Crystal, Case, Theory, Remark, Principal ¹¹⁵In hyperfine value (smallest in size) [MHz], Principal ¹¹⁵In hyperfine value (middle in size) [MHz], Principal ¹¹⁵In hyperfine value (largest in size) [MHz]
cubic indium oxide, "pair made of O-site N and a missing In atom, charge +1, spin 1/2, on the In site with 6 O at a mean 2.19 Å, about C1 symmetry, nucleus: In with 6 O at 2.11 to 2.39 Å, 3.55 Å from the atom with the most spin", DFT-HSE06, this charge is never the stable one; the isotropic part lacks core polarization, 13.2, 13.2, 17.6